Simulation summary

[rev-vdW-DF2] bare m-ZrO₂(001) surface, ordered monolayer of the phosphonic acid C10H6F17O3P (R-PO(OH)2 → RPO3H* + H*, R = 1H,1H,2H,2H-perfluorodecyl, H* on a surface anion), molecular coverage 3.73 nm⁻², 1 per periodic cell (remark: this kind of calculation missed its lab check; such changes were mostly too negative; the surface may rebuild to a lower form): work function change upon coating (vacuum level shift, no band bending) = 0.42 eV